First-principles data

| compound | space group | method | density of states within about 0.4 eV of the Fermi energy [states/eV per atom] | electron spin polarization in an energy window around EF [%] | maximum site-projected spin moment [μ_B] |
|---|---|---|---|---|---|
| orthorhombic CeGaO3 | Pnma, no. 62 | DFT-PBEsol | 1.296 | 91.34 | 0.912 |